{"formula": "Pd(001) on ZrSiO4(101) (zircon structure)", "xc": "r2SCAN+rVV10 with HSE06 band edges", "Schottky barrier height for electrons [eV]": 3.55}